Simulation summary

Q: What does r2SCAN+U give for Ba2CeTcO6 (Fm-3m, No. 225)?
A: The crystal density is 6.64 g/cc and the E_hull (compound itself excluded from the hull) is -10 meV per atom.

Q: What does r2SCAN meta-GGA give for CsRhGe (P4/nmm, No. 129)?
A: The total magnetic moment per atom is 0.00 μ_B/atom.

Task: estimate the r2SCAN meta-GGA result for the (51-1) surface plane of Fe2Pd5 (C2/c, No. 15).
Answer: workfunction 4.71 eV

Q: What does r2SCAN meta-GGA give for the (0001) surface plane of Cu2SiO3 (P6/mmm, No. 191)?
A: The surface energy γ is 0.36 J m-2.

Task: estimate the DFT-LDA result for the (101) surface of Ni2PtSi6 (Immm) (no spin).
Answer: surface energy γ 1.13 J m-2

Task: estimate the r2SCAN meta-GGA result for MgCu (P63/mmc, No. 194) (face: (0 0 1)).
Answer: {0001} Wulff area fraction 2 %

Q: What does r2SCAN meta-GGA give for Fe3AlTe2 (P63/mmc, No. 194) (remark: the magnetic order is undecided)?
A: The maximum magnetic moment on an individual atom is 2.84 μ_B, the J_s is 0.69 T, the abs(P(E_F)) is 22 % and the E(lowest non-FM order) − E(FM) is 1 meV per magnetic atom.

Task: estimate the r2SCANh result for AgSc31Se32S16 (P1, No. 1).
Answer: calculated band gap 0.60 eV

Q: What does r2SCAN meta-GGA give for Mo2CoB2 (Immm, No. 71)?
A: The total magnetic moment per atom is 0.00 μ_B/atom.

Q: What does r2SCAN meta-GGA give for the (001) surface plane of Zn3Ge5Re4O6N10 (Cm, No. 8) (remark: may be polar)?
A: The surface energy γ is 1.67 J m-2.

Q: What does r2SCAN+rVV10 give for SrHgMo2O8 (I-4, No. 82)?
A: The crystal density is 6.20 g/cc, the E_hull (compound itself excluded from the hull) is 23 meV per atom and the cohesive energy of the solid is 5.29 eV atom⁻¹.

Task: estimate the HSE06 hybrid DFT result for ThZr2N4 (Pnma, No. 62).
Answer: calculated band gap 1.19 eV